{"compound": "gaseous WCpH2", "system": "name: (cyclopentadienyl)dihydridotungsten", "method": "binary-encounter-Bethe (BEB) theory on Hartree-Fock orbitals with an ωB97M-V threshold", "remark": "not checked against measurements; Hartree-Fock's electronic state may differ from DFT's; a ground state's spin is unsure", "total electron ionization cross section at 8 eV [Å²]": 0.0727, "total electron ionization cross section at 10 eV [Å²]": 0.400, "total electron ionization cross section at 12 eV [Å²]": 1.49, "total electron ionization cross section at 15 eV [Å²]": 3.57, "total electron ionization cross section at 20 eV [Å²]": 7.08, "total electron ionization cross section at 30 eV [Å²]": 12.0}